Calculated properties

When the etch step *In + *PH + HF(g) + H2O(g) → *In-F + *PH-H + H2O(g) (HF splitting its H-F bond over In and PH, with H2O as the proton's relay) on InP(100)-(2×2), ending in P dimers with one H each (simulation cell with a 1.39 nm² cross-section parallel to the surface) is calculated with r2SCAN+rVV10, the length of the new In-F bond in the product is 2.16 Å and the length of the new P-H bond in the product is 1.42 Å.